Simulation summary

When indium niobium molybdenum oxide (In4Nb7Mo5O24) (Cm, monoclinic) is calculated with r2SCAN meta-GGA, the shear modulus μ is 25 GPa and the E is 63 GPa.
When cesium scandium iron telluride (CsSc4Fe2Te2) (P4/mmm, tetragonal) is calculated with r2SCAN meta-GGA, the shear modulus μ is 20 GPa and the E is 50 GPa.
When MgWO4·H2O (C2/c, monoclinic) is calculated with r2SCAN meta-GGA, the shear modulus μ is 23 GPa and the E is 57 GPa.
When Ra3(AsO4)2 (R-3m, rhombohedral) is calculated with r2SCAN meta-GGA, the shear modulus μ is 32 GPa and the E is 84 GPa.
We ran r2SCAN+rVV10 on Ga3AsS3 (Pmn21) and found that its shear modulus μ is 33 GPa and its E is 81 GPa.
When Fe2O(NO3)4 (C2) is calculated with r2SCAN+U+rVV10, the shear modulus μ is 14 GPa and the E is 37 GPa.
We ran r2SCAN meta-GGA on RuZn3 (I4/mmm) and found that its shear modulus μ is 72 GPa and its E is 187 GPa.
We ran r2SCAN+rVV10 on Ba4Fe6O12(SeO4) (I-43m, cubic) and found that its shear modulus μ is 26 GPa and its E is 69 GPa.
When KSc2Ti2B6O2 (P-3m1, trigonal) is calculated with r2SCAN meta-GGA, the shear modulus μ is 118 GPa and the E is 289 GPa.
When zinc titanium nitride (ZnTiN2) (P3m1, trigonal) is calculated with r2SCAN+rVV10, the shear modulus μ is 53 GPa and the E is 147 GPa.
We ran r2SCAN+rVV10 on gallium hafnium selenide (GaHfSe3) (C2/m, monoclinic) and found that its shear modulus μ is 19 GPa and its E is 46 GPa.
We ran r2SCAN meta-GGA on NiGeSb2 (P21/c, monoclinic) and found that its shear modulus μ is 52 GPa and its E is 131 GPa.
When CuMg4Zn4Be6AlTe16 (I-4, tetragonal) is calculated with r2SCAN meta-GGA, the shear modulus μ is 25 GPa and the E is 64 GPa.
When In17NbMo2TcO36 (P1, triclinic) is calculated with r2SCAN meta-GGA, the shear modulus μ is 65 GPa and the E is 173 GPa.
When the Zr-Rh-Bi compound ZrRh2Bi (I4/mmm, tetragonal) is calculated with DFT (PBEsol), the shear modulus μ is 47 GPa and the E is 128 GPa.
When lithium scandium hafnium nitride (Li2Sc2Hf2N5) (P-3m1, trigonal) is calculated with r2SCAN meta-GGA, the shear modulus μ is 45 GPa and the E is 114 GPa.
When sodium hafnium nitride (NaHf3N4) (P63mc, hexagonal) is calculated with r2SCAN meta-GGA, the shear modulus μ is 108 GPa and the E is 265 GPa.
We ran r2SCAN meta-GGA on BeAl2Si34C36 (Cm, monoclinic) and found that its shear modulus μ is 194 GPa and its E is 450 GPa.
We ran DFT-LDA on LaRuSi3 (I4mm) and found that its shear modulus μ is 69 GPa and its E is 175 GPa.
We ran r2SCAN meta-GGA on zinc hafnium nitride (Zn17Hf18N36) (P3m1, trigonal) and found that its shear modulus μ is 85 GPa and its E is 222 GPa.
When Nb31CrGe15B (Cm) is calculated with DFT (PBEsol), the shear modulus μ is 100 GPa and the E is 256 GPa.
We ran r2SCAN+rVV10 on strontium magnesium telluride (SrMgTe2) (R-3m, rhombohedral) and found that its shear modulus μ is 24 GPa and its E is 61 GPa.
When Rb2MgZn2Si2H10 (C2/c, monoclinic) is calculated with r2SCAN meta-GGA, the shear modulus μ is 13 GPa and the E is 34 GPa.
When Sr4SiTeSe (I212121, orthorhombic) is calculated with r2SCAN+rVV10, the shear modulus μ is 21 GPa and the E is 53 GPa.